Task: estimate the DFT-r2SCAN result for an In atom (bonded to 6 O; 2.62 Å from the defect) at interstitial H (charge -1; as H on metal; nearest metals Zn at 1.7 Å, In at 2.0 Å, In at 2.6 Å, Zn at 3.0 Å and Ga at 3.1 Å) in In-Ga-Zn oxide (amorphous, 5:1:6 metal atomic ratio) (remark: such values missed their lab check, which had only other elements; a learned potential made the glass; usually not the lowest form at this charge).
Answer: ¹¹⁵In quadrupole coupling C_Q (eQV_zz/h) 184 MHz and EFG asymmetry parameter η 0.63

Task: estimate the a mean-field microkinetic model on rev-vdW-DF2 (worse than guessing on published processes) result for the TiSi2 thermal ALD recipe (first pulse: Ti(CH3)Cl3, second pulse: SiH4, third pulse: H2, substrate: Si-terminated C54-TiSi2(111)) (doses: 10 Pa for 2 s then 100 Pa for 10 s then 100 Pa for 10 s, with 5 s purges) (remark: this model missed its lab check; the model has no sink for the precursor's carbon, so any that stays limits growth; saturation is unsure, as dense layers rebuild the surface; no growth of TiSi2, with solid SiC favoured; that may be false, as this functional puts deposition too far uphill).
Answer: net number of Si atoms deposited per unit area per cycle at 200 °C 0.00 atoms/nm², net number of Ti atoms deposited per unit area per cycle at 200 °C 0.00 atoms/nm², net number of Si atoms deposited per unit area per cycle at 300 °C 0.00 atoms/nm², net number of Ti atoms deposited per unit area per cycle at 300 °C 0.00 atoms/nm², net number of Si atoms deposited per unit area per cycle at 400 °C 0.0094 atoms/nm² and net number of Ti atoms deposited per unit area per cycle at 400 °C 0.00 atoms/nm²

Q: What does r2SCAN + Boltzmann transport with a constant relaxation time give for Li2Sb (space group P-62c) (r2SCAN lattice parameters and atomic positions) (remark: this method missed its lab check on Hall coefficients for a constant mean free path; a component's sign depends on the scattering that is assumed; may not be converged; so anisotropic that a polycrystal's value can lie far from the mean)?
A: The ordinary Hall coefficient for B ∥ a and ωcτ ≪ 1 at 295 K (RH < 0 for electrons) is 11.1 ×10⁻¹⁰ m³/C, the ordinary part of the weak-field Hall coefficient at 295 K for H//c (RH < 0 if electron-like) is 28.0 ×10⁻¹⁰ m³/C and the ordinary RH at 295 K (low-field limit, directional average, negative if electron-like) is 16.8 ×10⁻¹⁰ m³/C.

Q: What does DFT-r2SCAN give for an O atom (neighbours Zn at 1.88 Å (which has 4 O), Zn at 1.99 Å (4 O), Zn at 2.03 Å (4 O), Zn at 2.09 Å (4 O); 3.8 Å from the defect) at an O vacancy (charge 0; the missing O was bonded to 2 Ga and 2 Zn; nearest metals Ga at 1.4 Å, Ga at 1.6 Å, Zn at 2.1 Å, Zn at 2.5 Å and Zn at 3.3 Å) in In-Ga-Zn oxide (amorphous, 1:3:6 metal atomic ratio) (remark: not checked against measurements; a learned potential made the glass; with the core hole its sign may differ)?
A: The O 1s BE shift (initial state only) vs. mean O BE of the defect-free film is -0.23 eV and the O 1s BE shift (initial state only, same atom, defective minus pristine) is -0.40 eV.

Q: What does DFT-HSE06 give for the K_Al defect in α-Al2O3 (charge state -2, K relaxed off-center)?
A: The interatomic distance from K to each of its 3 nearest O among the neighbours of K and of its original site is 2.14 Å, the k_stretch(K–O) for the 3 nearest O neighbouring K or its starting site is 12.6 eV/Å², the interatomic distance between K and the 4th through 6th closest of the oxygen atoms adjacent to it or to its unrelaxed position is 2.47 Å and the stretching constant k(K–O) for the 4th–6th nearest O among atoms neighboring K or its starting site is 2.7 eV/Å².

Q: What does ωB97X-D3(BJ) give for gaseous InH3(NMe3)⁺ (doublet, in loosely held pieces, cation of: trihydrido(trimethylamine)indium)?
A: The zero-point vibrational energy is 3.756 eV.

Q: What does transition-state theory on HSE06-D3(BJ)//r2SCAN+rVV10 give for H2O adsorbed on a full inhibitor layer of bis(dimethylamino)dimethylsilane (bound by SiMe2(NMe2)2 + H* → SiC4H12N* + C2H7N; 2.3 per nm²) on hydroxylated monoclinic ZrO2(-111), with 4.5 bridging OH per nm² (1.33 nm² cell, gas at 10 Pa) (remark: r2SCAN+rVV10 missed its lab check on layers' densities and losses)?
A: The log₁₀ of the equilibrium fractional surface coverage of the undissociated molecule at 250 °C, reactions excluded is -3.7.

Task: estimate the DFT-r2SCAN result for a Zn atom (bonded to 4 O; to 5 O without the defect; 2.13 Å from the defect) at an O vacancy holding one H (charge -1; as H on metal; the missing O was bonded to 1 Ga and 2 Zn; nearest metals Ga at 1.7 Å, Zn at 1.9 Å, Zn at 2.1 Å, Ga at 3.2 Å and Ga at 3.6 Å) in InGaZnO4 (amorphous) (remark: not checked against measurements; a learned potential made the glass; it may ionize in a larger cell; metals trap two of the electrons, and in HSE06 such forms are almost never as stable as charge +1; without the cell's charged background, about 0.2 eV higher per unit of positive charge; with the core hole its sign may differ).
Answer: Zn 1s BE shift (initial state only) vs. mean Zn BE of the defect-free film -0.17 eV and Zn 1s BE shift (initial state only, same atom, defective minus pristine) 0.44 eV

Q: What does ωB97M-V//ωB97X-D3(BJ) give for the gas-phase ion-pair process e⁻ + CoCl(NH2) → CoCl⁺ + NH2⁻ + e⁻ (remark: not checked against measurements)?
A: The thermochemical onset at 0 K is 11.35 eV.

Q: What does r2SCAN on HSE06 geometries give for a vanadium substitutional on Si in quartz (SiO2) (space group P3221) (charge 0, spin 1/2, about C2 symmetry, nucleus: O with 2 Si at 1.61 Å, 3.59 Å from the atom with the most spin, mean of 2 alike)?
A: The nuclear quadrupole coupling constant of ¹⁷O is -5.15 MHz and the net unpaired spin inside the atomic Voronoi polyhedron is 0.001 electrons.

Task: estimate the r2SCAN-D4//ωB97X-D3(BJ) result for the WF6···Si(NH2)4 reactant complex on the gas-phase pathway to W(NH2)F5 + SiF(NH2)3 (singlet; second reactant: a molecular model of an amino group; surface modeled: silicon nitride) (remark: not checked against measurements).
Answer: relative enthalpy at 298 K (vs. separated reactants) -50.9 kJ mol⁻¹

Q: What does r2SCAN+rVV10 give for initially bare CoSi2(111), ending in a Si-Co-Si trilayer, after adsorbing 16.4 H per nm² (surface unit cell of 1.10 nm²) (remark: from a provisional projection)?
A: The mean ICOHP of the intact Co–Si back bonds before modification, for surface Co bonded to 1 H of the added atoms is -2.06 eV and the final-state average ICOHP of the unbroken back bonds to Si of surface Co atoms having 1 added H neighbors is -1.96 eV.